Simulation summary

formula	case	functional	remark	result
gas-phase reaction V(OiPr)4 + NH3 → V(NH2)(OiPr)3 + iPrOH	-	transition-state theory on PBE0-D3(BJ)	not checked against measurements; the barrier from the reactants' complex may be much higher	decadic logarithm of the rate per molecule (s⁻¹) at T = 200 °C with 100 Pa of the co-reactant -5.6; decadic logarithm of the rate per molecule (s⁻¹) at T = 300 °C with 100 Pa of the co-reactant -4.3; decadic logarithm of the rate per molecule (s⁻¹) at T = 400 °C with 100 Pa of the co-reactant -3.3
the gas-phase reaction Rh(iPr-amd)3 + NH3 → Rh(NH2)(iPr-amd)2 + HiPr-amd	iPr-amd: N,N'-diisopropylacetamidinato	transition-state theory on ωB97M(2)//PBE0-D3(BJ)	not checked against measurements; the saddle lies below the separated products; the barrier from the reactants' complex may be much higher	decadic logarithm of the rate per molecule (s⁻¹) at T = 200 °C with 100 Pa of the co-reactant -4.2; decadic logarithm of the rate per molecule (s⁻¹) at T = 300 °C with 100 Pa of the co-reactant -1.5; decadic logarithm of the rate per molecule (s⁻¹) at T = 400 °C with 100 Pa of the co-reactant 0.4
gas-phase reaction ZnH2 + HF → ZnHF + H2	-	transition-state theory on CCSD(T)//PBE0-D3(BJ)	not checked against measurements; the barrier from the reactants' complex may be much higher	decadic logarithm of the rate per molecule (s⁻¹) at T = 200 °C with 100 Pa of the co-reactant 0.7; decadic logarithm of the rate per molecule (s⁻¹) at T = 300 °C with 100 Pa of the co-reactant 1.3; decadic logarithm of the rate per molecule (s⁻¹) at T = 400 °C with 100 Pa of the co-reactant 1.8
gas-phase reaction ReF6 + H2O → ReF5(OH) + HF	-	transition-state theory on ωB97M(2)//PBE0-D3(BJ)	not checked against measurements; spin-orbit coupling is treated only roughly; the barrier from the reactants' complex may be much higher	decadic logarithm of the rate per molecule (s⁻¹) at T = 200 °C with 100 Pa of the co-reactant -5.2; decadic logarithm of the rate per molecule (s⁻¹) at T = 300 °C with 100 Pa of the co-reactant -3.8; decadic logarithm of the rate per molecule (s⁻¹) at T = 400 °C with 100 Pa of the co-reactant -2.9
gas-phase reaction Bi(OEt)3 + H2O → Bi(OH)(OEt)2 + EtOH	-	transition-state theory on PBE0-D3(BJ)	not checked against measurements; the barrier from the reactants' complex may be much higher	decadic logarithm of the rate per molecule (s⁻¹) at T = 200 °C with 100 Pa of the co-reactant 0.4; decadic logarithm of the rate per molecule (s⁻¹) at T = 300 °C with 100 Pa of the co-reactant 0.6; decadic logarithm of the rate per molecule (s⁻¹) at T = 400 °C with 100 Pa of the co-reactant 0.8
the gas-phase reaction Nb(NtBu)(NEt2)3 + HF → Nb(NtBu)F(NEt2)2 + HNEt2	-	transition-state theory on r²SCAN-D4//PBE0-D3(BJ)	not checked against measurements; the reactants first form a complex; the barrier from the reactants' complex may be much higher	decadic logarithm of the rate per molecule (s⁻¹) at T = 300 °C with 100 Pa of the co-reactant 6.5; decadic logarithm of the rate per molecule (s⁻¹) at T = 400 °C with 100 Pa of the co-reactant 5.9
gas-phase reaction Si2H6 + H2O → SiH2(SiH3)(OH) + H2	-	transition-state theory on CCSD(T)//PBE0-D3(BJ)	not checked against measurements; the barrier from the reactants' complex may be much higher	decadic logarithm of the rate per molecule (s⁻¹) at T = 200 °C with 100 Pa of the co-reactant -14.6; decadic logarithm of the rate per molecule (s⁻¹) at T = 300 °C with 100 Pa of the co-reactant -11.5; decadic logarithm of the rate per molecule (s⁻¹) at T = 400 °C with 100 Pa of the co-reactant -9.3
gas-phase reaction B(OtBu)3 + H2S → B(OtBu)2(SH) + tBuOH	-	transition-state theory on r²SCAN-D4//PBE0-D3(BJ)	not checked against measurements; the barrier from the reactants' complex may be much higher	decadic logarithm of the rate per molecule (s⁻¹) at T = 200 °C with 100 Pa of the co-reactant -9.6; decadic logarithm of the rate per molecule (s⁻¹) at T = 300 °C with 100 Pa of the co-reactant -7.6; decadic logarithm of the rate per molecule (s⁻¹) at T = 400 °C with 100 Pa of the co-reactant -6.1
gas-phase reaction GeF4 + H2S → GeF3(SH) + HF	-	transition-state theory on r²SCAN-D4//PBE0-D3(BJ)	not checked against measurements; the barrier from the reactants' complex may be much higher	decadic logarithm of the rate per molecule (s⁻¹) at T = 200 °C with 100 Pa of the co-reactant -4.0; decadic logarithm of the rate per molecule (s⁻¹) at T = 300 °C with 100 Pa of the co-reactant -2.7; decadic logarithm of the rate per molecule (s⁻¹) at T = 400 °C with 100 Pa of the co-reactant -1.8
the gas-phase reaction Ge(NEt2)4 + H2S → Ge(NEt2)3(SH) + HNEt2	-	transition-state theory on ωB97M-V//PBE0-D3(BJ)	not checked against measurements; a lower saddle may have been missed; the barrier from the reactants' complex may be much higher	decadic logarithm of the rate per molecule (s⁻¹) at T = 200 °C with 100 Pa of the co-reactant -10.8; decadic logarithm of the rate per molecule (s⁻¹) at T = 300 °C with 100 Pa of the co-reactant -8.7; decadic logarithm of the rate per molecule (s⁻¹) at T = 400 °C with 100 Pa of the co-reactant -7.2
gas-phase reaction Ge(NMe2)4 + H2O → Ge(NMe2)3(OH) + HNMe2	-	transition-state theory on PBE0-D3(BJ)	not checked against measurements; the barrier from the reactants' complex may be much higher	decadic logarithm of the rate per molecule (s⁻¹) at T = 200 °C with 100 Pa of the co-reactant -4.9; decadic logarithm of the rate per molecule (s⁻¹) at T = 300 °C with 100 Pa of the co-reactant -3.6; decadic logarithm of the rate per molecule (s⁻¹) at T = 400 °C with 100 Pa of the co-reactant -2.6
the gas-phase reaction V(OEt)4 + H2O → V(OH)(OEt)3 + EtOH	-	transition-state theory on ωB97M(2)//PBE0-D3(BJ)	not checked against measurements; the saddle lies below the separated products; the barrier from the reactants' complex may be much higher	decadic logarithm of the rate per molecule (s⁻¹) at T = 200 °C with 100 Pa of the co-reactant -0.9; decadic logarithm of the rate per molecule (s⁻¹) at T = 300 °C with 100 Pa of the co-reactant -0.5; decadic logarithm of the rate per molecule (s⁻¹) at T = 400 °C with 100 Pa of the co-reactant -0.2